formula & symmetry & case & method & result \\
\hline
(110)-oriented LaPd$_2$Sn$_2$ surface & C2/m, No. 12 & 13.0 Å thick layer & rev-vdW-DF2 & average DOS within approximately ±0.2 eV of the Fermi level 0.528 states/eV per atom \\
CoPdNi2 & P-6m2 & (11-20) surface, 6.4 Å film & vdW-DF-C09 & average DOS within approximately ±0.2 eV of the Fermi level 1.341 states/eV per atom; near-E$_F$ spin polarization -70.74 %; maximum site-projected spin moment 1.962 Bohr magnetons \\
(001)-oriented Co$_2$PtNi$_8$ surface & C2/m, No. 12 & 5.4 Å thick layer & PBEsol+SOC & average DOS within approximately ±0.2 eV of the Fermi level 1.505 states/eV per atom; maximum site-projected spin moment 1.974 Bohr magnetons; maximum magnitude of the site-projected orbital moment 0.121 Bohr magnetons \\
(010)-oriented TiV$_4$Cr surface & C2/m, No. 12 & 10.4 Å thick layer & SCAN+rVV10 & average DOS within approximately ±0.2 eV of the Fermi level 1.334 states/eV per atom \\